- Mg₃ZnPb₂S₄Se₂ [P1], +1.5% biaxial (001) strain at constant perpendicular cell length: DFT-HSE06 mean distance to the nearest neighbour 2.521 Å, shortest distance from Mg to its first shell of neighbours 2.446 Å, longest distance from Mg to its first shell of neighbours 2.652 Å
- ScCuAl4Ge2 [R-3m], +2.4% shear strain between [0001] and [11-20]: DFT-r2SCAN mean distance to the nearest neighbour 2.508 Å, shortest distance from Al to its first shell of neighbours 2.434 Å, longest distance from Al to its first shell of neighbours 2.946 Å
- AuInS₂ [I4̄2d], lattice fixed to that of AgInS₂: DFT-r2SCAN mean distance to the nearest neighbour 2.512 Å, mean distance from the Au site to its 4 nearest neighbours 2.532 Å
- GdCuF₆ [R3̄m], lattice fixed to that of LaCuF₆: DFT-PBEsol mean distance to the nearest neighbour 1.986 Å, mean distance from the Gd site to its 12 nearest neighbours 2.582 Å
- Hf2SnTe6 [C2/m], on the lattice of Hf2VTe6: r2SCAN+D3(BJ) mean distance to the nearest neighbour 2.852 Å, mean distance from the Sn site to its 6 nearest neighbours 2.922 Å
- RhC6N6H3 [P-31m], on the lattice of CoC6N6H3: DFT-HSE06 mean distance to the nearest neighbour 1.211 Å, mean distance from the Rh site to its 6 nearest neighbours 1.962 Å
- Bi₃Se₄ [R3̄m], uniaxial [0001] strain of +2%, laterally clamped: r2SCAN+D3(BJ) mean distance to the nearest neighbour 2.906 Å, shortest distance from Se to its first shell of neighbours 2.852 Å, longest distance from Se to its first shell of neighbours 3.186 Å
- Na₂NiSnO₄ [P2/m], moments aligned ↑↑↓: DFT-PBEsol mean distance to the nearest neighbour 2.155 Å
- AuZn2Pb [P4/mmm], on the lattice of AuZn2Ga: DFT-r2SCAN mean distance to the nearest neighbour 2.511 Å, mean distance from the Pb site to its 10 nearest neighbours 2.791 Å
- La₄RhLi₃ [Pmm2], lattice fixed to that of La₄RhCu₃: DFT-PBEsol mean distance to the nearest neighbour 2.712 Å, mean distance from the Li site to its first shell of neighbours 2.821 Å
- W2B3 [Imm2], +1% biaxial strain in the (100) plane, other dimensions held: DFT-r2SCAN mean distance to the nearest neighbour 1.998 Å, shortest distance from W to its first shell of neighbours 2.267 Å, longest distance from W to its first shell of neighbours 2.430 Å
- Y₅CN₄ [I4/m], lattice fixed to that of Sc₅CN₄: DFT-PBEsol mean distance to the nearest neighbour 2.220 Å, mean distance from the Y site to its 6 nearest neighbours 2.253 Å
- Hg3SSe2 [P3m1], on the lattice of Cd3SSe2: DFT-r2SCAN mean distance to the nearest neighbour 2.609 Å, mean distance from the Hg site to its 4 nearest neighbours 2.622 Å
- CaB₂Se₄ [Cccm], lattice fixed to that of CaB₂S₄: DFT-r2SCAN mean distance to the nearest neighbour 2.148 Å, mean distance from the Se site to its 2 nearest neighbours 2.032 Å
- MnIrPt₆ [I4/mmm], +2.4% biaxial (001) strain at constant perpendicular cell length: DFT-r2SCAN mean distance to the nearest neighbour 2.801 Å, shortest distance from Pt to its first shell of neighbours 2.801 Å, longest distance from Pt to its first shell of neighbours 2.837 Å
- FePt₂Ni [P4/mmm], uniaxial [100] strain of +1%, laterally clamped: DFT-PBEsol mean distance to the nearest neighbour 2.632 Å, shortest distance from Fe to its first shell of neighbours 2.632 Å, longest distance from Fe to its first shell of neighbours 2.708 Å
- Au₄AgGa [Cmmm], lattice fixed to that of Au₄CuGa: DFT-r2SCAN mean distance to the nearest neighbour 2.759 Å, mean distance from the Ag site to its 12 nearest neighbours 2.815 Å
- Fe₇Mn₃ [P3m1], +6.75% shear deformation between [0001] and [112̄0]: DFT-r2SCAN mean distance to the nearest neighbour 2.332 Å, shortest distance from Mn to its first shell of neighbours 2.337 Å, longest distance from Mn to its first shell of neighbours 2.639 Å
- LaNiSnSi [Cmcm], +3.6% shear deformation between [100] and [010]: DFT-r2SCAN mean distance to the nearest neighbour 2.601 Å, shortest distance from Si to its first shell of neighbours 2.366 Å, longest distance from Si to its first shell of neighbours 2.385 Å
- ZrHfSnSe₆ [P3m1], lattice fixed to that of ZrTiSnSe₆: rev-vdW-DF2 mean distance to the nearest neighbour 2.687 Å, mean distance from the Hf site to its 6 nearest neighbours 2.670 Å
- MnO₂ (manganese(IV) oxide) [Pnnm], +1.5% biaxial (001) strain at constant perpendicular cell length: DFT-PBEsol mean distance to the nearest neighbour 1.877 Å, shortest distance from Mn to its first shell of neighbours 1.877 Å, longest distance from Mn to its first shell of neighbours 1.907 Å
- calcite-type FeBO3 [R-3c], +2% uniaxial strain along [0001], other dimensions held: DFT-r2SCAN mean distance to the nearest neighbour 1.513 Å, shortest distance from Fe to its first shell of neighbours 2.039 Å, longest distance from Fe to its first shell of neighbours 2.039 Å
- B1 yttrium(III) nitride, +1.12% shear deformation between [001] and [110]: DFT-HSE06 mean distance to the nearest neighbour 2.441 Å, shortest distance from Y to its first shell of neighbours 2.441 Å, longest distance from Y to its first shell of neighbours 2.441 Å
- C3H5NTe2 [P-1], on the lattice of C3H5NSe2: r2SCAN+D3(BJ) mean distance to the nearest neighbour 1.276 Å, mean distance from the Te site to its first shell of neighbours 2.092 Å